Within DFT (r2SCAN), GaRhTaO6 (P42nm, #102) is found to have a splitting between the top valence band and the next same-spin band of 0.00 eV. CsHIF7 (P-1, #2) was studied in r²SCAN+SOC, where its band gap E_g including spin-orbit coupling (r2SCAN) equals 5.03 eV. Within r²SCAN+rVV10 shifted to the HSE06 gap, Bi2ZnTiO6 (Cm, #8) is found to have an E_onset (direct absorption, α = 1/μm) of 4.11 eV, a calculated blueshift of the absorption onset from the bandgap of 1.49 eV, an E_onset (direct absorption, α = 10/μm) of 4.78 eV, a direct optical absorption coefficient α at λ = 589 nm of 0.00 per μm and a η_max of an ideal 0.5 μm thick solar cell (direct transitions only) of 0.0 %. Within DFT (r2SCAN), Y3PdPt2In3 (P-62m, #189) is found to have a N(E_F) with SOC of 0.58 per eV per atom. KLiNbBr6 (C2/c, #15) was studied in hybrid DFT (HSE06), where its calculated direct band gap equals 1.48 eV. SnSb11 (P3m1) was studied in r²SCAN+rVV10, where its 5s-projected electron count per Sn site in the occupied bands equals 1.6, its occupied Sn 5s band center relative to the Fermi level equals -6.82 eV, its 5p-projected electron count per Sn site in the occupied bands equals 2.5, its occupied Sn 5p band center relative to the Fermi level equals -3.08 eV, its 5s-projected electron count per Sb site in the occupied bands equals 1.8 and its occupied Sb 5s band center relative to the Fermi level equals -9.23 eV. Na2Al2SiS6 (Cc, #9) was studied in DFT (r2SCAN), where its energy spacing of the two uppermost valence bands equals 0.01 eV. Within DFT (r2SCAN), Ru-99 Moessbauer spectrometry of ErRu2P2 (I4/mmm, #139) is found to have a chemical isomer shift of Ru relative to ruthenium metal of -0.43 mm/s, a nuclear quadrupole coupling constant of ruthenium of 0.01 mm/s, an EFG V_zz (Ru) of 0.09 ×10²¹ V/m² and a η_Q(Ru) of 0.00. Within DFT (r2SCAN), Fr4Ag3F10 (I4/mmm, #139) is found to have a calculated bandgap energy of 0.00 eV. Gd3NbO7 (P-1, #2) was studied in DFT (r2SCAN), where its hole effective mass m_h* at 10° from [010] equals 1.9 m_0, its effective mass of holes at 10° to the c-axis equals 7.4 m_0 and its hole effective mass at 8 degrees from the direction perpendicular to the bc plane equals 13 m_0. Within DFT (r2SCAN), Mg2OsH4 (Cmcm, #63) is found to have a 5d-projected electron count per Os site in the occupied bands of 7.7, an occupied Os 5d band centre relative to the VBM of -2.26 eV, a 1s-projected electron count per H site in the occupied bands of 1.3 and an occupied H 1s band centre relative to the VBM of -5.28 eV. Within r²SCAN+rVV10 shifted to the HSE06 gap, C12H12ClN3O5 (P-1) is found to have a long-wavelength index of refraction of 1.88, an electronic contribution to the dielectric constant of 3.55, a n(589 nm) of 2.07, a double refraction at long wavelengths of 0.766, a 589 nm birefringence of 1.146 and an E_onset (direct absorption, α = 1/μm) of 2.83 eV.